InGaZnO<sub>4</sub> (amorphous, low density, 4.75 g/cm³), Ga atom (bonded to 4 O at 1.83 to 1.93 Å), defect-free, melt-quenched sample 2 by HSE06 on r²SCAN geometries (remark: such values missed their lab check; a learned potential made the glass) → quadrupole coupling C_Q of ⁷¹Ga 24.5 MHz